initially clean anatase TiO2(001) after substitution of 7.0 O atoms per nm², each by 2 Cl, 1.28 nm^2 surface supercell by r2SCAN+rVV10 (remark: a rebuilt layer, which a real surface needn't reach; from a provisional projection; the starting surface has a lower form) -> bond-averaged ICOHP before surface treatment for the retained back bonds to oxygen of a raised surface titanium atom binding 3 added Cl -2.69 eV, mean ICOHP of unbroken Ti–O backbonds after surface modification (lifted surface Ti bound to 3 added Cl) -6.35 eV
initially bare tetragonal SrTiO3(001), TiO2-ended, after adsorbing 14.9 HCl per nm², 1.21 nm² cell by r2SCAN+rVV10 (remark: a rebuilt layer, which a real surface needn't reach; from a provisional projection) -> initial mean ICOHP of intact Sr–O backbonds, surface Sr later bonded to 3 added Cl -0.54 eV, final-state average ICOHP of the unbroken back bonds to O of surface Sr atoms having 3 added Cl neighbours -0.69 eV
a rearranged form of bare monoclinic ZrO2(001), after replacing 11.2 O per nm² by 2 F each, 1.07 nm² cell by r2SCAN+rVV10 (remark: a rebuilt layer, which a real surface needn't reach; from a provisional projection) -> initial mean ICOHP of intact Zr–O backbonds, surface Zr later bonded to 2 added F -4.15 eV, final-state average ICOHP of the unbroken back bonds to O of surface Zr atoms having 2 added F neighbours -4.28 eV
bixbyite Y2O3(111) with 3.1 O nm⁻² substituted by S, starting from the clean surface, 1.94 nm^2 surface supercell by r2SCAN+rVV10 (remark: from a provisional projection) -> initial mean ICOHP of intact Y–O backbonds, surface Y later bonded to 1 added S -3.69 eV, final-state average ICOHP of the unbroken back bonds to O of surface Y atoms having 1 added S neighbours -3.80 eV
initially bare MgO(100), after replacing 8.5 O per nm² by S, 1.41 nm² cell by r2SCAN+rVV10 (remark: a rebuilt layer, which a real surface needn't reach; from a provisional projection) -> initial mean ICOHP of intact Mg–O backbonds, surface Mg later bonded to 2 added S -1.34 eV, final-state average ICOHP of the unbroken back bonds to O of surface Mg atoms having 2 added S neighbours -1.36 eV
restructured low-cristobalite SiO2(101) carrying NH2, after uptake of 4.9 HCl nm⁻², 1.63 nm^2 surface supercell by r2SCAN+rVV10 (remark: from a provisional projection; the surface is metastable, as it has a lower form) -> initial mean ICOHP of intact Si–O backbonds, surface Si later bonded to 1 added Cl -8.87 eV, final-state average ICOHP of the unbroken back bonds to O of surface Si atoms having 1 added Cl neighbours -8.96 eV
a rearranged form of amorphous Al2O3 with F, after replacing 3.6 O per nm² by 2 F each, 1.11 nm² cell by r2SCAN+rVV10 (remark: a rebuilt layer, which a real surface needn't reach; from a provisional projection; one patch of a glass that a learned potential made) -> initial mean ICOHP of intact Al–O backbonds, surface Al later bonded to 1 added F -6.00 eV, final-state average ICOHP of the unbroken back bonds to O of surface Al atoms having 1 added F neighbours -6.34 eV